DFT results

Crystal & Symmetry & Functional & c$_{44}$ [GPa] \\
\hline
InScSe$_3$ & R$\bar{3}$c & SevenNet-l3i5 (machine-learned potential) & 16.44 \\